Cr2Ag2SbS6 (space group C2/m), (010) surface, 16.1 Å film
functional: LDA
computed band gap: 0.44 eV

In$_{2}$PAs (space group #29)
functional: HSE
remark: doubtful: the gap is so narrow that the bands may be crossed or inverted
computed band gap: 0.11 eV

Fe-Pd-Ni compound Fe$_{4}$Pd$_{4}$Ni (space group #139)
functional: HSEsol
computed band gap: 0.00 eV

Zr-Ti-Fe compound ZrTiFe$_{2}$ (space group #123), (110)-oriented surface, 10.7 Å film
functional: GGA-PBEsol
computed band gap: 0.00 eV

Rh-Pd compound RhPd, (11-20) film, about 10 Å thick, with Pt for the outermost Pd
functional: HSE
computed band gap: 0.00 eV

PbHgSeS (space group #6)
functional: r²SCAN
computed band gap: 0.80 eV

Ag-Cu-In compound Ag$_{2}$CuIn$_{4}$ (space group #12), (001)-oriented surface, 5.4 Å film
functional: HSE
computed band gap: 0.00 eV

Sr2CaGa2Ge2 (space group Immm), (010) surface, 6.9 Å film
functional: r²SCAN
computed band gap: 0.00 eV

TaMoTe4 (space group Pmn21)
functional: HSE06+D3(BJ)
computed band gap: 0.00 eV

(001)-oriented α-silver metavanadate surface, 10.6 Å film
functional: HISS
computed band gap: 3.94 eV

(010)-oriented Sc$_{6}$Se$_{2}$S$_{3}$ surface (space group #12), 16.4 Å film
functional: GGA-PBEsol
computed band gap: 0.00 eV

(11-20)-oriented Ba$_{4}$N$_{2}$HBr surface (space group #166), 10.0 Å film
functional: HISS
computed band gap: 1.74 eV

InGaTeS (space group #6)
functional: B3PW91
computed band gap: 1.39 eV

Mg-Sc-Zn compound MgSc$_{2}$Zn (space group #225), (110)-oriented surface, 7.3 Å film
functional: r²SCAN
computed band gap: 0.00 eV

Ti-W-Al compound Ti$_{6}$WAl$_{5}$ (space group #65), (010)-oriented surface, 6.2 Å film
functional: GGA-PBEsol
computed band gap: 0.00 eV

SrMnRhGe2 (space group I-4m2)
functional: HSE
computed band gap: 0.00 eV

vacancy-ordered double perovskite rubidium hexabromostannate
functional: GW (G₀W₀@PBEsol)
computed band gap: 3.18 eV

KBiO$_{2}$ (potassium bismuth oxide) (space group #15), (100)-oriented surface, 12.8 Å film
functional: r²SCAN
computed band gap: 2.33 eV

Ti-Zn-Ga compound TiZnGa (space group #187), (11-20)-oriented surface, 4.2 Å film
functional: HSEsol
computed band gap: 0.00 eV

Sr$_{3}$Pb$_{2}$Nb$_{4}$O$_{15}$ (strontium lead niobium oxide) (space group #156)
functional: GGA-PBEsol
computed band gap: 2.72 eV

CoNiCu3 (space group I4mm), (110) surface, 7.0 Å film
functional: r2SCAN+rVV10
computed band gap: 0.00 eV

Zr$_{2}$PdGe$_{2}$ (zirconium palladium germanide) (space group #127), (100)-oriented surface, 9.9 Å film
functional: HSE
computed band gap: 0.00 eV

HgPbO$_{3}$ (mercury lead oxide) (space group #148), (11-20)-oriented surface, 11.6 Å film
functional: HSE
computed band gap: 0.95 eV

NaO3Cl (space group P213)
functional: HISS
computed band gap: 8.59 eV

(010)-oriented Pd$_{2}$Ni$_{3}$GeSi$_{3}$ surface (space group #38), 5.4 Å film
functional: HSE
computed band gap: 0.00 eV

LaZrPd2Sb2, (11-20) film, about 9 Å thick (on the ordered crystal's own axes), with Lu for the outermost La
functional: HSE12
computed band gap: 0.00 eV

radium fluoride (RaF$_{2}$) (space group #225), (111)-oriented surface, 11.0 Å film
functional: HISS
computed band gap: 8.30 eV

Hf2Ni2Zn3 (space group C2/m), (001) surface, 11.6 Å film
functional: HSE
computed band gap: 0.00 eV

Ti2NbPd8 (space group C2/m), (001) surface, 18.0 Å film
functional: r²SCAN
computed band gap: 0.00 eV

Sc$_{4}$Te$_{5}$Se (space group #5)
functional: OFR2
computed band gap: 0.65 eV

(100)-oriented Ge$_{2}$Si surface (space group #10), 10.3 Å film, hydrogen-capped
functional: HSE
computed band gap: 1.89 eV

Ti-Sn compound Ti$_{3}$Sn (space group #139), (100)-oriented surface, 6.0 Å film
functional: HSE
computed band gap: 0.00 eV